| compound | space group | system | theory | result |
|---|---|---|---|---|
| Cu2TlAlOSe3 | P1 | - | DFT-r2SCAN | lowest q = 0 optical phonon frequency ν_opt (minus sign if imaginary) 47.51 cm^-1 |
| Co2Fe | C2/c | uniaxially strained by +2.4% along [010] | EAM (force field) | lowest q = 0 optical phonon frequency ν_opt (minus sign if imaginary) 111.5 cm^-1 |
| NaCuSe | P-6m2 | - | DFT-PBEsol | lowest q = 0 optical phonon frequency ν_opt (minus sign if imaginary) 101.5 cm^-1 |
| Cs2SeI4 | I4/mmm | -1.2% isotropic strain within the (001) plane | CHGNet 0.3.0+D3(BJ) (machine-learned potential) | lowest q = 0 optical phonon frequency ν_opt (minus sign if imaginary) -30.46 cm^-1 |
| PbTe | P42/mnm | on the lattice of HgTe | DFT-r2SCAN | lowest q = 0 optical phonon frequency ν_opt (minus sign if imaginary) -60.75 cm^-1 |
| AgInAt4 | I-4 | (001)-plane biaxial strain: +1.6%, cell clamped out of plane | DFT-r2SCAN | lowest q = 0 optical phonon frequency ν_opt (minus sign if imaginary) 19.35 cm^-1; average electronic part of the relative permittivity 4.777; zero-frequency electronic refractive index (directional average) 2.186 |
| W3MoS3Se5 | P3m1 | +2% biaxial strain in the (0001) plane | rVV10 | lowest q = 0 optical phonon frequency ν_opt (minus sign if imaginary) 15.03 cm^-1 |
| Sb2O5 | Fdd2 | +2% isotropic strain within the (001) plane | DFT-PBEsol | lowest q = 0 optical phonon frequency ν_opt (minus sign if imaginary) 92.29 cm^-1 |
| C | R-3m | shear strain of +3.6% between the [1-100] and [0001] directions | r²SCAN+rVV10 | lowest q = 0 optical phonon frequency ν_opt (minus sign if imaginary) 31.97 cm^-1 |
| FeS | P4/nmm | - | HSE06+D3(BJ) | lowest q = 0 optical phonon frequency ν_opt (minus sign if imaginary) 271.8 cm^-1 |
| BSH | P21/m | - | vdW-DF3-opt1 | lowest q = 0 optical phonon frequency ν_opt (minus sign if imaginary) 60.90 cm^-1 |
| MoPtNi2 | I-4m2 | - | DFT-HSE06 | lowest q = 0 optical phonon frequency ν_opt (minus sign if imaginary) 161.4 cm^-1 |
| Zn2Hg2SeTe3 | P3m1 | - | PET-MAD-S 1.6 (machine-learned potential) | lowest q = 0 optical phonon frequency ν_opt (minus sign if imaginary) 18.74 cm^-1 |
| TiCoNiGa | I-4m2 | at 4 GPa | PET-OMat-S (machine-learned potential) | lowest q = 0 optical phonon frequency ν_opt (minus sign if imaginary) 155.8 cm^-1 |
| Ga4AlAs3N2 | C2 | at p = 16 GPa | DFT-PBEsol | lowest q = 0 optical phonon frequency ν_opt (minus sign if imaginary) 94.87 cm^-1 |
| InAsO2 | R-3m | in the unit cell of InScO2 | DFT-HSE06 | lowest q = 0 optical phonon frequency ν_opt (minus sign if imaginary) -144.9 cm^-1 |